Calculated properties

Calculations on monoclinic RuInO4 (space group P21/c, monoclinic) with r2SCAN yield a Pugh's ratio B/G of 2.42, a P-wave velocity V_P of 6.85 km s⁻¹, a shear wave velocity of 3.53 km s⁻¹, an average speed of sound of 3.95 km s⁻¹, a θ_D of 518 K and an amorphous limit of the lattice thermal conductivity of 1.5 W/mK.
Calculations on monoclinic Dy3SmS6 (space group P21/m, monoclinic) with r2SCAN yield a ΔH_f of -2.42 eV/atom.
Calculations on ScPSe2S2 (space group P-1) with HSE06 yield a calculated band gap E_g of 2.25 eV.
With r2SCAN+rVV10, we obtain for monoclinic Ba6Te5Se (space group C2/m, monoclinic) a conduction-band effective mass along b of 0.40 mₑ and an electron effective mass perpendicular to that direction of 0.39 mₑ.